First-principles data

Within DFT (r2SCAN), 3C-SiC (F-43m) with In on 1.56% of the C sites (7.6×10²⁰ cm⁻³) (periodic array of neutral dopants, at the undoped r2SCAN lattice, no spin-orbit coupling) (remark: not checked against measurements) is found to have an atom-projected weight of In at the conduction band edge EC of 2.5 % and a minority-spin CBM minus majority-spin CBM of 0.009 eV. 4H-SiC (space group P6₃mc) in which In replaces 2.08% of the Si atoms (1.0×10²¹ cm⁻³) (periodic neutral impurity centers of 3m symmetry, hexagonal site with a first shell of 4 C, pristine r2SCAN lattice vectors, non-SOC calculation) was studied in LAK on r2SCAN geometries (remark: not checked against measurements; another form is close in energy, and other methods may prefer it), where its atom-projected weight of In at the conduction band edge EC equals 1.2 % and its minority-spin CBM minus majority-spin CBM equals 0.001 eV. Within DFT (r2SCAN), zinc-blende SiC (3C, F-43m) containing 4.5×10²⁰ In atoms/cm³ in place of 0.926% of the C atoms (neutral dopants in a periodic supercell, undoped r2SCAN lattice parameters, without SOC) (remark: not checked against measurements) is found to have an atom-projected weight of In at the conduction band edge EC of 1.8 % and a minority-spin CBM minus majority-spin CBM of 0.006 eV.